Calculated properties

Compound & System & Theory & Remark & Result \\
\hline
the gas-phase reaction CH3C(O)OH + cyclo[CH2SiH2CH2SiH2] → CH3SiH2CH2SiH2OC(CH3)O & second reactant: a molecular model of a carbosilane ring of two Si; surface modeled: a low-k organosilicate & PBE0-D3(BJ)//ωB97X-D3(BJ) & not checked against measurements & 298 K reaction enthalpy -165.6 kJ/mol \\
neutral Ga atom interacting with a neutral Lu atom in vacuum & lowest-energy electronic solution found, head-on encounter, energy as ECM & scalar-relativistic LDA & not checked against measurements & apsis of the collision at 1000 eV 0.654 angstrom; apsis of the collision at 3000 eV 0.4785 angstrom \\
the gas-phase dissociative electron attachment e⁻ + C2H5Cl → CH2Cl + CH3⁻ & parent molecule: chloroethane & r²SCAN-D4//ωB97X-D3(BJ) & not checked against measurements & thermochemical threshold at 0 K 3.53 eV \\
aqueous oxidation of the Si-Si bond of SiH3-SiH3 (a cluster model of silicon) by H2SO5 & +3 explicit H2O, [preassociated etchant] = 1 M, one-step oxidation & ωB97M-V/C-PCM//B3LYP-D4 & this method missed its lab check & Gibbs free energy of association of the separated reactants into the reactant complex at 25 °C 30.2 kJ/mol; Gibbs energy of the transition state relative to the separated reactants (2 Si-O bonds form, Si-Si breaks, O-O breaks and 2 H transfers, 25 °C) 141.0 kJ/mol; product-complex free energy at 25 °C, referenced to the free reactants -481.4 kJ/mol \\
gas-phase reaction [AlCl2(NEtMe)]2 → 2 AlCl2(NEtMe) & - & a collision-limit estimate on PBE0-D3(BJ) & not checked against measurements & log10 of the upper-bound first-order rate constant (s⁻¹) in the high-pressure limit at 200 °C -9.2; log10 of the upper-bound first-order rate constant (s⁻¹) in the high-pressure limit at 300 °C -3.9; log10 of the upper-bound first-order rate constant (s⁻¹) in the high-pressure limit at 400 °C -0.2 \\
cyclopentadienyl (Cp) adlayer on Ni/Si-terminated NiSi(111) & periodic surface cell of 1.54 square nanometres & rev-vdW-DF2 & - & surface work function at 2.6 adsorbates/nm² 3.59 eV; adsorbate Bader charge, averaged over the adlayer, at 2.6 adsorbates/nm² -1.79 e \\
gas-phase reaction Ti(MeCp)Cl3 → Ti(MeCp)Cl2 + Cl & - & CCSD(T)//PBE0-D3(BJ) & - & bond-breaking enthalpy at 298 K 357.8 kJ/mol \\
neutral Mg atom interacting with a neutral Fe atom in vacuum & lowest potential curve found, separated-atom asymptote set to zero & scalar-relativistic CCSD(T) & not checked against measurements & interatomic potential at 0.15 Å 10630.2 eV; interatomic potential at 0.2 Å 6056.4 eV; interatomic potential at 0.25 Å 3830.7 eV; interatomic potential at 0.3 Å 2585.0 eV; interatomic potential at 0.35 Å 1741.1 eV; interatomic potential at 0.4 Å 1202.3 eV \\